r2SCAN run on Cl-doped anatase TiO2 (I41/amd) with 1.56% of the O sites substituted (9.1×10²⁰ cm⁻³), neutral-dopant supercell, cell held at the pristine r2SCAN lattice, mirror-only site symmetry, spin-orbit coupling omitted (remark: not checked against measurements; another form is close in energy, and other methods may prefer it) finished: electron–dopant scattering potential (rms matrix element × cell volume) for states 0.66 Å⁻¹ apart and 0.12 eV from the band edge = 30 eV Å³
HSE06 on r²SCAN geometries run on F-43m phase of AlSb with O-for-Sb substitution at 6.25% of the Sb positions (doping level 1.1×10²¹ cm⁻³), neutral-dopant supercell, cell held at the pristine r2SCAN+rVV10 lattice, point symmetry 3m at the site, spin-orbit coupling omitted (remark: not checked against measurements) finished: electron–dopant scattering potential (rms matrix element × cell volume) for states 1.02 Å⁻¹ apart and 0.02 eV from the band edge = 100 eV Å³
TASK on r²SCAN+rVV10 geometries run on HfS2 (P-3m1) with 2.08% of the S sites occupied by Cl (6.2×10²⁰ cm⁻³), layered bulk, neutral dopants in a periodic supercell, undoped r2SCAN+rVV10 lattice parameters, without SOC (remark: not checked against measurements) finished: electron–dopant scattering potential (rms matrix element × cell volume) for states 1.00 Å⁻¹ apart and 0.00 eV from the band edge = 27 eV Å³
r2SCAN run on α-Ga2O3 (R-3c) with Ce at 3.12% of the Ga positions and a dopant density of 1.3 × 10²¹ /cm³, periodic neutral impurities, r2SCAN lattice of the undoped host, spin-orbit coupling neglected (remark: not checked against measurements; dopant states pin the Fermi level, so the carrier count is an estimate) finished: electron–dopant scattering potential (rms matrix element × cell volume) for states 0.70 Å⁻¹ apart and 1.31 eV from the band edge = 49 eV Å³
LAK on r²SCAN geometries run on lanthanum-doped cubic SrTiO3 (space group Pm-3m), 3.7% Sr-site substitution, 6.2×10²⁰ cm⁻³, periodic neutral impurities, r2SCAN lattice of the undoped host, spin-orbit coupling neglected (remark: not checked against measurements; forms that distort the whole host were lower) finished: electron–dopant scattering potential (rms matrix element × cell volume) for states 0.54 Å⁻¹ apart and 0.04 eV from the band edge = 3 eV Å³
TASK on r²SCAN geometries run on P-4m2 phase of Si3Ge with lead substituted for 1.04% of its silicon atoms (3.8×10²⁰ dopants per cm³), ordered alloy host, neutral dopants in a periodic supercell, site with 2 Si and 2 Ge neighbors, lattice fixed at undoped r2SCAN values, C_2v site, without spin-orbit coupling (remark: not checked against measurements; another form is close in energy, and other methods may prefer it) finished: electron–dopant scattering potential (rms matrix element × cell volume) for states 0.57 Å⁻¹ apart and 0.21 eV from the band edge = 51 eV Å³
LAK on r²SCAN geometries run on O-site-doped In2O3 (Ia-3) with [I]/([I] + [O]) = 1.04% (4.8×10²⁰ cm⁻³), periodic neutral impurities, r2SCAN lattice of the undoped host, spin-orbit coupling neglected (remark: not checked against measurements) finished: electron–dopant scattering potential (rms matrix element × cell volume) for states 0.54 Å⁻¹ apart and 0.99 eV from the band edge = 20 eV Å³
LAK on r²SCAN geometries run on Re-substituted InGaZnO4 (R3m, 11.1% of the Zn sublattice, 1.4×10²¹ cm⁻³), crystal with separate Ga and Zn layers, periodic neutral impurities, cell held at the host r2SCAN lattice, point group 1 at the dopant, SOC neglected (remark: not checked against measurements; another form is close in energy, and other methods may prefer it) finished: electron–dopant scattering potential (rms matrix element × cell volume) for states 0.73 Å⁻¹ apart and 1.51 eV from the band edge = 20 eV Å³
LAK on r²SCAN geometries run on Si-substituted R3m InGaZnO4 (Ga-site fraction 4%, dopant density 4.9×10²⁰ cm⁻³), crystalline, separate Ga and Zn layers, periodic dopants (q = 0), undoped r2SCAN cell, w/o SOC (remark: not checked against measurements) finished: electron–dopant scattering potential (rms matrix element × cell volume) for states 0.50 Å⁻¹ apart and 0.80 eV from the band edge = 28 eV Å³
LAK on r²SCAN geometries run on In-site-doped In2O3 (Ia-3) with [Y]/([Y] + [In]) = 1.56% (4.8×10²⁰ cm⁻³), ordered array of neutral impurities, 6 nearest-neighbor O, pure host's r2SCAN lattice, local symmetry 2, spin-orbit coupling neglected (remark: not checked against measurements; another form is close in energy, and other methods may prefer it) finished: electron–dopant scattering potential (rms matrix element × cell volume) for states 0.54 Å⁻¹ apart and 0.99 eV from the band edge = 55 eV Å³
LAK on r²SCAN geometries run on heavily doped GaSb (F-43m) with 1.56% substitution of Sb by Te ([Te] = 2.7×10²⁰ cm⁻³), without spin-orbit coupling, r2SCAN+rVV10 cell size and shape kept as before doping, periodically spaced neutral dopants (remark: not checked against measurements) finished: electron–dopant scattering potential (rms matrix element × cell volume) for states 0.89 Å⁻¹ apart and 0.18 eV from the band edge = 99 eV Å³